We ran ωB97X-D3(BJ) on gaseous YI⁻ (doublet, anion of: yttrium monoiodide) and found that its zero-point energy is 0.011 eV and its harmonic vibrational frequency is 180 cm-1.

When a superlattice built from repeated rutile TiO2/HfO2 (110) bilayers (alternating layers 1 and 3 cation planes thick, no external stress, space group Pm, ideal rutile setting with a ≤ b) is calculated with PBEsol on r2SCAN+rVV10 geometries (remark: not checked against measurements), the mean O Born charge Z* parallel to a is -2.70 e, the average Born effective charge of O along the b axis is -2.70 e and the average c-axis Born charge of oxygen is -3.10 e.

We ran LAK on r2SCAN geometries on an In atom (bonded to 5 O; 3.91 Å from the defect) at interstitial H (charge -1; as H on metal; nearest metals Zn at 1.7 Å, Zn at 1.7 Å, In at 2.7 Å, In at 3.2 Å and Zn at 3.4 Å) in amorphous oxide with a metal composition of In:Ga:Zn = 2:1:2 (remark: such values missed their lab check, which had only other elements; a learned potential made the glass; usually not the lowest form at this charge) and found that its ¹¹⁵In quadrupolar coupling constant C_Q is 290 MHz.

We ran LAK on SrNb4O6 (space group P4/mmm, no. 123) (r2SCAN-optimized geometry) and found that its (ρ₀λ)_a, constant mean free path is 18.4 ×10⁻¹⁶ Ω m², its ρ₀λ product along c (constant mean free path approximation) is 836 ×10⁻¹⁶ Ω m² and its resistivity-mean free path product ρλ in the constant-λ approximation (from the orientationally averaged conductivity) is 27.3 ×10⁻¹⁶ Ω m².

We ran RPBE on migration of the B interstitial in Co (space group Fm-3m, no. 225) (spin-polarized, FM order) (remark: this method missed its lab check on diffusivities) and found that its Em (3D diffusion, without ZPE) is 1.38 eV and its migration energy for three-dimensional diffusion including zero-point energy is 1.35 eV.

We ran ωB97X-D3(BJ) on gaseous WCp2H⁺ (triplet, cation of: bis(cyclopentadienyl)hydridotungsten) and found that its zero-point energy is 4.887 eV.

When the gas-phase dissociation (CH2SiCl2)2⁺ → C2H3Cl4Si2⁺ (SMILES Cl[Si]1(Cl)[CH][Si](Cl)(Cl)C1) (rearranged) + H (parent molecule: 1,1,3,3-tetrachloro-1,3-disilacyclobutane) is calculated with ωB97M-V//ωB97X-D3(BJ) (remark: not checked against measurements), the reaction energy for dissociation at 0 K is 2.89 eV.

When the reactant complex of the gas-phase silylation ScCl3 + Si2H6 → Sc(SiH3)Cl2 + SiH3Cl (singlet) is calculated with ωB97M-V//ωB97X-D3(BJ) (remark: not checked against measurements), the H − H(separated reactants) at 298 K is -47.0 kJ mol⁻¹.

When an unsupported (100) film with a thickness of 0.73 nm, made of RuSi (space group Pm-3m, no. 221) (5-layer slab, Si-terminated on both sides) is calculated with RPBE on rescaled r2SCAN geometries (remark: not checked against measurements), the per-atom excess energy E_exc vs. bulk (0 K, extra atoms vs. diamond Si) is 0.418 eV atom⁻¹ and the excess energy normalized by nominal surface area (T = 0 K, extra atoms referred to diamond-phase Si) is 1.92 J m-2.

When gaseous Rh(acac)2⁻ (anion of: bis(acetylacetonato)rhodium) is calculated with ωB97M-V//ωB97X-D3(BJ), the ground-state multiplicity is 1.

When the threading edge dislocation (TED) in AlN (space group P6_3mc, no. 186) (Burgers vector 1/3⟨11-20⟩, line along [0001], glide plane (1-100), core structure: open 10 ring, dipole array with cores 18 Å apart) is calculated with r²SCAN (remark: the same calculation in HSE06 missed its lab check), the topmost filled level measured from the top of the bulk valence band, at a bulk gap of 4.91 eV is 1.59 eV and the lowest unoccupied state above the bulk valence band maximum, for a bulk band gap of 4.91 eV is 3.05 eV.

We ran RPBE on rescaled r2SCAN geometries on vacancy-trapped fluorine in Ru (space group P6_3/mmc, no. 194) (equilibrated vacancies, P_F2 = 1 bar, provided no compound phase forms) (remark: not checked against measurements) and found that its log₁₀ solubility of F (F/host atomic ratio) at 100 °C is -32.0, its log₁₀ solubility of F (F/host atomic ratio) at 400 °C is -19.4 and its log₁₀ solubility of F (F/host atomic ratio) at 800 °C is -13.5.

We ran r2SCAN-D4//rev-vdW-DF2 on solid Ba(C11H21N2)2 (C11H21N2 has SMILES CC(=CC(C)=NC(C)C)[N-]C(C)C) (C2/c molecular solid, 2 f.u. in each primitive cell, hypothetical packing borrowed from the analogous strontium compound) (remark: the same calculation in rev-vdW-DF2 missed its lab check on differences between like compounds) and found that its electronic energy change on sublimation (no vibrational terms) is 132.2 kJ mol⁻¹, its sublimation enthalpy at 298 K, estimated as the static lattice energy magnitude minus 2RT is 127.2 kJ mol⁻¹ and its D4 London dispersion contribution to the sublimation energy (no vibrations) is 94.2 kJ mol⁻¹.

When wurtzite GaN with Ca on 4.17% of the cation sites and Ti on 4.17% of the cation sites (stress-free, one quasi-random Ga44Ca2Ti2N48 cell, single domain) is calculated with LDA (remark: the same calculation in r2SCAN+rVV10 missed its lab check), the d33 is 3.6 pm/V, the d31 is -1.8 pm/V, the d15 is -3.6 pm/V and the effective thin-film piezoelectric constant d33,f, clamped in plane, along c is 2.55 pm/V.

We ran LAK on ScCuSi (space group Pnma, no. 62) (geometry optimized at the r²SCAN level, axis convention b < a < c) and found that its Sharvin conductance per unit area through the (001) plane is 0.232 ×10¹⁵ S/m², its Sharvin conductance per unit area through the (100) plane is 0.147 ×10¹⁵ S/m², its Sharvin conductance per unit area through the (010) plane is 0.234 ×10¹⁵ S/m², its Sharvin conductance per unit area through the (110) plane is 0.217 ×10¹⁵ S/m², its Sharvin conductance per unit area through the (101) plane is 0.198 ×10¹⁵ S/m² and its Sharvin conductance per unit area through the (011) plane is 0.229 ×10¹⁵ S/m².

When the reaction Al-O + HBr → Al-Br + H-O of one molecule with one Al-O bond in glassy Al2O3 (bond selected as typical, Al–O distance 1.74 Å, first shell of 4 O for the attacked Al and 3 Al for the leaving O, Al–O–Al angles involving the bond 114°, 116°) is calculated with r2SCAN+rVV10 (remark: this method missed its lab check on reaction energies; a learned potential made the glass; other bonds change too; the search is unsure in glasses with a metal; the attacked bond doesn't fully break), the overall reaction energy from the free gas molecule and guest-free glass to the product (negative if downhill) is 1.12 eV.